Calculated properties

At the PBE level, the (001) surface of W3Mo4 (C2/m) (15.7 Å film) shows a surface energy per unit area of 3.16 J/m².
According to vdW-DF-C09, the (110) surface plane of RbInS2 (I-42d, #122) (film 10.4 angstroms in thickness) (remark: doubtful: it includes the strain energy of another functional's geometry) has a surface energy per unit area of 0.51 J/m².
According to PET-OMAD-S (machine-learned potential), the (0001) surface plane of MoGaSi (P3_212, #153) (film 11.0 angstroms in thickness) has a surface energy per unit area of 2.18 J/m².
At the LDA level, the (10-10) surface plane of NaLi2H3 (P-3m1, #164) (film 5.3 angstroms in thickness) (remark: doubtful: it includes the strain energy of another functional's geometry) shows a surface energy per unit area of 0.79 J/m².
At the PBEsol level, the (100) surface plane of ordered In0.4Ga0.6As (C2, #5) (film 18.5 angstroms in thickness) shows a surface energy per unit area of 0.83 J/m².
At the r2SCAN level, the (010) surface plane of ordered Sc0.8Al0.2N (Immm, #71) (film 4.4 angstroms in thickness) shows a surface energy per unit area of 1.21 J/m².
According to r2SCAN, the (100) surface plane of GaAl2P3 (Imm2, #44) (film 5.8 angstroms in thickness) (remark: doubtful: it includes the strain energy of another functional's geometry) has a surface energy per unit area of 1.06 J/m².
At the PBE level, the (010) surface plane of CoAuSe4 (P2_1/c, #14) (film 12.0 angstroms in thickness) shows a surface energy per unit area of 0.30 J/m².
According to PET-MAD-S 1.6 (machine-learned potential), the (11-20) surface plane of MoP (P6_3/mmc, #194) (film 4.8 angstroms in thickness) has a surface energy per unit area of 2.23 J/m².
At the PBEsol level, the (110) surface plane of V2CN (P4/mmm, #123) (film 10.3 angstroms in thickness) (remark: doubtful: it includes the strain energy of another functional's geometry) shows a surface energy per unit area of 1.40 J/m².
At the PBE level, the (010) surface of Na6ZnSn2 (C2/m) (11.0 Å film) shows a surface energy per unit area of 0.35 J/m².
According to PET-OMat-S (machine-learned potential), the (010) surface plane of Y2Re2AlSb (Amm2, #38) (film 6.3 angstroms in thickness) has a surface energy per unit area of 1.70 J/m².
According to r2SCAN, the (100) surface plane of LaGeSn (I-4m2, #119) (film 6.5 angstroms in thickness) has a surface energy per unit area of 0.84 J/m².
According to PBEsol, the (10-10) surface plane of SrCa2F6 (P-3m1, #164) (film 10.2 angstroms in thickness) has a surface energy per unit area of 0.72 J/m².
At the PET-MAD-S 1.6 (machine-learned potential) level, the (100) surface of Pd4S (P-421c) (7.7 Å film) shows a surface energy per unit area of 1.42 J/m².
According to PET-MAD-S 1.6 (machine-learned potential), the (10-10) surface plane of Al5InN6 (P31m, #157) (film 4.8 angstroms in thickness) has a surface energy per unit area of 2.44 J/m².
At the PET-MAD-S 1.6 (machine-learned potential) level, the (111) surface of Rh (Fm-3m) (8.8 Å film) shows a surface energy per unit area of 2.26 J/m².
At the r2SCAN level, the (010) surface plane of LiSr2Ge3 (Pnnm, #58) (film 5.9 angstroms in thickness) (remark: doubtful: it includes the strain energy of another functional's geometry) shows a surface energy per unit area of 0.41 J/m².
According to PBEsol, the (010) surface of Ca2GaSb (Amm2) (6.9 Å film) has a surface energy per unit area of 0.83 J/m².
According to MEAM (force field), the (111) surface plane of ferrite (Fe) (film 12.2 angstroms in thickness) has a surface energy per unit area of 2.57 J/m². When Fe (α (bcc), Im-3m) is measured, the mean surface energy is 2.2 J/m².
According to PET-MAD-S 1.6 (machine-learned potential), the (010) surface of TaNb3Ru4 (Cmmm) (11.9 Å film) has a surface energy per unit area of 2.99 J/m².
According to MACE-MPA-0 (machine-learned potential), the (11-20) surface plane of CoCuAl (P3m1, #156) (film 5.3 angstroms in thickness) has a surface energy per unit area of 1.49 J/m².
At the PBE level, the (110) surface plane of coloradoite (HgTe) (film 9.4 angstroms in thickness) shows a surface energy per unit area of 0.10 J/m².
At the MACE-MPA-0+D3(BJ) (machine-learned potential) level, the (110) surface plane of Cs2NaFeF6 (Fm-3m, #225) (film 6.1 angstroms in thickness) shows a surface energy per unit area of 0.55 J/m².